| Compound | Symmetry | System | Theory | Remark | Result |
|---|---|---|---|---|---|
| SnCs2Br3I3 | Fmm2 | substitutional S impurity at the I site (site 2 of 2), 16.7% S substitution | r2SCAN | - | net magnetic moment of the simulation cell (spin only) 1 μB; highest spin magnetic moment among all atomic sites 0.377 μB |
| CdAs | Pbca | (010) facet, film 7.8 angstroms in thickness | LDA | - | specific surface energy 0.62 J/m² |
| C2Si3 | Cm | substitutional B impurity at the Si site (site 2 of 6), 16.7% B substitution | r2SCAN | doubtful | mean density of states in a window of roughly ±0.4 eV centred on E_F 0.135 states/eV per atom |
| Mg6S2Se3Te | P3m1 | P substituting for S (site 1 of 2), 1 in 6 | PBEsol | doubtful: the moment doesn't fit the electron count, so bands are partly filled on this k-mesh | calculated widest band gap in the vicinity of the Fermi level 1.917 eV; calculated energy gap between occupied and unoccupied states 0.000 eV |